nitric acid monohydrate (R3c, No. 161)
functional: HSE06
calculated least direct gap: 5.85 eV

Ca6FeN5 (C2, No. 5)
functional: HSE06
calculated least direct gap: 1.86 eV